{"compound": "ZrSe", "space_group": "P63mc", "method": "r2SCAN-L", "structural energy difference relative to the P-6m2 form [meV atom⁻¹]": 532.3}